DFT results

* RhTe6Br3 (space group R-3c): PBE calculated band gap 1.24 eV
* lutetium scandate (space group R3c): r2SCAN density 7.10 g/cm^3, formation energy with respect to competing phases 39 meV atom⁻¹, cohesive energy of the solid 7.20 eV per atom
* SrReO2F2 (space group Pc): r2SCAN magnetization M 0.00 μ_B/atom
* Co2Mn3CrO8 (space group R-3m): r2SCAN magnetization M 0.64 μ_B/atom